First-principles data

- sodium yttrium bromide (001) surface (space group P2<sub>1</sub>/c, No. 14): r²SCAN IP 6.99 eV
- Hf2AgTe (space group P4/nmm): r²SCAN heat of formation -0.47 eV atom⁻¹
- CsYIr4Ge2Si2 (space group P4/mmm): r²SCAN area-weighted mean surface energy from the Wulff construction 0.71 J/m², percentage of total facet area from the dominant form in the equilibrium morphology 62 %, equilibrium morphology flatness 3.77, elongation of the Wulff shape 1, sphericity of the Wulff shape 0.71, formation energy ΔE<sub>f</sub> for a 5 nm crystallite -0.621 eV atom⁻¹
- niobium disilicide (312) surface (space group C222, No. 21), slab: large: r²SCAN E<sub>ads</sub>(F) from r2SCAN -1.93 eV
- alpha-quartz silicon(IV) oxide: r2SCAN+rVV10 (remark: with most of the surface rearranged) area-weighted mean surface energy from the Wulff construction 1.38 J/m², percentage of total facet area from the dominant form in the equilibrium morphology 99 %, equilibrium morphology flatness 1.11, elongation of the Wulff shape 1, sphericity of the Wulff shape 0.81, formation energy ΔE<sub>f</sub> for a 5 nm crystallite -2.898 eV atom⁻¹; vs measured: mean surface energy = 0.78 J/m² (quartz, powder)
- barium titanium oxide Ba<sub>3</sub>TiO<sub>5</sub> (space group P4/nmm, No. 129): r²SCAN theoretical smallest valence-to-conduction band separation at the same k-point 0.36 eV
- protactinium silicide Pa<sub>3</sub>Si (space group Pm-3m, No. 221): GGA-PBEsol mean atomic volume 21.1 Å³ per atom
- RbBa<sub>2</sub>PO<sub>3</sub>NF (space group P2<sub>1</sub>/c, No. 14): r²SCAN mean atomic volume 17.1 Å³ per atom
- Ba4Ti2Nb4O13 (space group Fmm2): r²SCAN shear modulus 80 GPa, tensile modulus 202 GPa
- intermetallic Cu<sub>2</sub>Au<sub>4</sub>Al<sub>3</sub> (space group Imm2, No. 44): r²SCAN D<sub>calc</sub> 12.17 g/cm^3, energy above the lowest-energy combination of other phases 21 meV atom⁻¹, cohesive energy 3.87 eV atom⁻¹, DOS at the Fermi level 0.24 per eV per atom
- WMn4Sb4 (space group I4/m): r²SCAN heat of formation -0.03 eV atom⁻¹
- intermetallic Ta<sub>4</sub>MnAl<sub>7</sub> (10-11) surface (space group R-3m, No. 166): r²SCAN workfunction 4.28 eV